DFT (PBEsol) gives a neutral Zr vacancy (VZr) (next to 3 C) in Zr3AlCN (P-3m1) (cell size N_atoms = 36) a D(E) averaged from about 0.4 eV below to about 0.4 eV above EF of 0.447 states/eV per atom.

HSE06 hybrid DFT predicts that W substituting for Mn (WMn) (next to 3 Hf, 6 Mn and 3 Ti) in HfTi2Mn8Zn (P3m1) (4.17% W doping) has a D(E) averaged from about 0.4 eV below to about 0.4 eV above EF of 0.547 states/eV per atom.

r2SCAN meta-GGA predicts that Ta substituting for vanadium (Ta_V) in Nb6VPd (I4/mmm) (1 in every 4 substituted) has a D(E) averaged from about 0.4 eV below to about 0.4 eV above EF of 0.966 states/eV per atom.

HSE06+D3(BJ) gives Sb2AsS2 (C2/m) a D(E) averaged from about 0.4 eV below to about 0.4 eV above EF of 0.010 states/eV per atom.

DFT (PBEsol) predicts that La3Rh2Ga3 (P-62m) has a D(E) averaged from about 0.4 eV below to about 0.4 eV above EF of 0.788 states/eV per atom and a highest Γ-point phonon frequency of the simulation cell of 178.6 cm-1.

MS1 gives a neutral Rh vacancy (site 2 of 4) in Rh8Pt3 (C2/m) (33-atom cell) a D(E) averaged from about 0.4 eV below to about 0.4 eV above EF of 1.319 states/eV per atom.

DFT (PBEsol) gives Ta9MoNb2C6 (P3m1) (middle pair) a D(E) averaged from about 0.4 eV below to about 0.4 eV above EF of 0.344 states/eV per atom.

HSE06+D3(BJ) gives ZrPt2Se4Te2 (P3m1) a D(E) averaged from about 0.4 eV below to about 0.4 eV above EF of 0.135 states/eV per atom.

r2SCAN meta-GGA predicts that a neutral Ta vacancy (VTa) (next to 4 Co and 8 Ru) in Ta2Ru5Co (P4/mmm) (cell size N_atoms = 32) (remark: doubtful: the cells may be in different spin or electronic states, so their differences needn't come from the stated change) has a D(E) averaged from about 0.4 eV below to about 0.4 eV above EF of 1.046 states/eV per atom and a total magnetization of the cell of 8.764 μB.

HISS gives a neutral Al-on-Cu antisite (AlCu) (next to 2 Al and 10 Cu) in Cu7Al (Fm-3m) (cell size N_atoms = 32) a D(E) averaged from about 0.4 eV below to about 0.4 eV above EF of 0.202 states/eV per atom.

r2SCAN+SOC predicts that Ta substituting for Ti (TaTi) in Ti3Ni4 (R-3) (1 in every 12 substituted) has a D(E) averaged from about 0.4 eV below to about 0.4 eV above EF of 0.778 states/eV per atom.

r2SCAN+rVV10 gives a neutral Zn-on-Ti antisite (site 1 of 2) in Ti2Ir2Co2ZnAl (P-4m2) (32-atom cell) a D(E) averaged from about 0.4 eV below to about 0.4 eV above EF of 0.398 states/eV per atom, a spin polarisation near the Fermi level of 20.10 %, a total magnetization of the cell of 4.081 μB and a largest local magnetic moment (spin contribution) of 1.063 μB.

DFT (PBEsol) gives Ir substituting for Co (IrCo) (site 1 of 2) in barium cobaltite (BaCoO3) (R-3m) (1 in every 6 substituted) a D(E) averaged from about 0.4 eV below to about 0.4 eV above EF of 0.563 states/eV per atom, a spin polarisation near the Fermi level of -53.08 %, a total magnetization of the cell of 10.01 μB and a largest local magnetic moment (spin contribution) of 2.353 μB.

DFT-LDA predicts that CaMgIn (Pnma) has a D(E) averaged from about 0.4 eV below to about 0.4 eV above EF of 0.631 states/eV per atom.

rev-vdW-DF2 gives Nb substituting for Ti in TiMoS4 (P-6m2) (25% Nb) (remark: doubtful: the average over energy may be far from the value at the Fermi level itself, and can even change the other way) a D(E) averaged from about 0.4 eV below to about 0.4 eV above EF of 0.331 states/eV per atom.

DFT-LDA gives HgSnSe (Cmme) a D(E) averaged from about 0.4 eV below to about 0.4 eV above EF of 0.181 states/eV per atom.

r2SCAN meta-GGA predicts that Al substituting for Sn (AlSn) in D019 Ti3Sn (1 in every 6 substituted) has a D(E) averaged from about 0.4 eV below to about 0.4 eV above EF of 1.047 states/eV per atom.

r2SCAN meta-GGA gives HfZr3O (Pm-3m) a D(E) averaged from about 0.4 eV below to about 0.4 eV above EF of 0.754 states/eV per atom, an arithmetic mean of the Voigt and Reuss shear moduli of 74.50 GPa, a VRH-averaged elastic modulus E of 188.9 GPa, a c11 of 208.9 GPa, a c12 of 98.75 GPa and a c44 of 91.21 GPa.

DFT (PBEsol) gives a neutral Y-on-Ir antisite in MgYIr4 (F-43m) (24-atom cell) a D(E) averaged from about 0.4 eV below to about 0.4 eV above EF of 0.724 states/eV per atom.

HSE06 hybrid DFT predicts that Ba2IrO6 (Fm-3m) has a D(E) averaged from about 0.4 eV below to about 0.4 eV above EF of 0.530 states/eV per atom.

DFT (PBEsol) gives Fe substituting for Mo (FeMo) in Nb2MoRu (Fm-3m) (1 in every 8 substituted) a D(E) averaged from about 0.4 eV below to about 0.4 eV above EF of 0.585 states/eV per atom, a spin polarisation near the Fermi level of 4.70 %, a total magnetization of the cell of 1.571 μB and a largest local magnetic moment (spin contribution) of 1.789 μB.

DFT-LDA predicts that TaW3S4Se4 (Pmm2) has a D(E) averaged from about 0.4 eV below to about 0.4 eV above EF of 0.290 states/eV per atom.

WC gives FeAl5Cd (Ama2) a D(E) averaged from about 0.4 eV below to about 0.4 eV above EF of 0.339 states/eV per atom.

DFT-LDA predicts that a neutral Ga-on-Zn antisite (GaZn) in Zn2Ga3Al6 (R-3m) (cell size N_atoms = 44) has a D(E) averaged from about 0.4 eV below to about 0.4 eV above EF of 0.365 states/eV per atom.

HSE06 hybrid DFT predicts that a neutral Ni vacancy (VNi) (site 2 of 3) in Y2Ni4CuAs3 (P-4m2) (cell size N_atoms = 30) has a D(E) averaged from about 0.4 eV below to about 0.4 eV above EF of 0.327 states/eV per atom.

HSE06 hybrid DFT predicts that Sn substituting for Mg (SnMg) in Mg6Si2N (Fm-3m) (1 in every 48 substituted) has a D(E) averaged from about 0.4 eV below to about 0.4 eV above EF of 0.275 states/eV per atom.

BEEF-vdW predicts that Al substituting for Sn (AlSn) in AuSnAs (P3m1) (1 in every 9 substituted) has a D(E) averaged from about 0.4 eV below to about 0.4 eV above EF of 0.485 states/eV per atom.

r2SCAN meta-GGA predicts that a neutral N interstitial in hcp Hf (P63/mmc) (36-atom cell) has a D(E) averaged from about 0.4 eV below to about 0.4 eV above EF of 0.737 states/eV per atom.

LDA (VWN) predicts that CaSc2Zn9 (C2/m) has a D(E) averaged from about 0.4 eV below to about 0.4 eV above EF of 0.613 states/eV per atom.

HSE06 hybrid DFT predicts that Hf substituting for Ir (HfIr) in IrAl3 (P63/mmc) (25% Hf doping) has a D(E) averaged from about 0.4 eV below to about 0.4 eV above EF of 0.221 states/eV per atom.

DFT (PBEsol) predicts that GdPtAl4Ge2 (C2/m) has a D(E) averaged from about 0.4 eV below to about 0.4 eV above EF of 0.400 states/eV per atom, a spin polarisation near the Fermi level of -41.43 % and a largest local magnetic moment (spin contribution) of 6.960 μB.

r2SCAN meta-GGA predicts that a neutral Sb vacancy (VSb) (5-fold site) in Sr2CaPd4Sb3 (P-4m2) (cell size N_atoms = 30) has a D(E) averaged from about 0.4 eV below to about 0.4 eV above EF of 0.435 states/eV per atom.